DFT results

When CsSrP (P4/nmm) is calculated with DD-r2SCANH, the calculated VBM–CBM gap is 2.40 eV.
We ran TPSSh on In2AlAsSb2 (I-4m2) ((001) biaxial strain, ε = +3%) and found that its calculated VBM–CBM gap is 0.37 eV.
When W2SiP (P4mm) is calculated with HSE12s, the calculated VBM–CBM gap is 0.00 eV.
We ran DFT (LDA) on Cs2PdH2 (I4/mmm) and found that its calculated VBM–CBM gap is 1.30 eV.
When Y2Ir2Cu (Immm) is calculated with DFT (LDA), the calculated VBM–CBM gap is 0.00 eV.
We ran r2SCAN+D3(BJ) on Cu2Sc2STe3 (C2) ((100) biaxial strain, ε = +1.5%) and found that its calculated VBM–CBM gap is 0.00 eV.
We ran r2SCAN+SOC on NbRhSb (F-43m) and found that its calculated VBM–CBM gap is 0.00 eV.
When RbLiSnCl6 (P312) ((0001) biaxial strain, ε = -1.6%) is calculated with hybrid DFT (HSE06), the calculated VBM–CBM gap is 4.49 eV.
When SnPtS2Se2 (P-3m1) ((0001) biaxial strain, ε = +1%) is calculated with HISS, the calculated VBM–CBM gap is 0.90 eV.
We ran hybrid DFT (HSE06) on MgLaZnIn2 (I-4m2) and found that its calculated VBM–CBM gap is 0.00 eV.
We ran hybrid DFT (HSE06) on NaAgGa2Te4 (I-4) ((001) biaxial strain, ε = -0.75%) and found that its calculated VBM–CBM gap is 1.64 eV.
When Al2GeTe (I-42d) (shear strain of +1.5% between the [100] and [001] directions) is calculated with hybrid DFT (HSE06), the calculated VBM–CBM gap is 1.60 eV.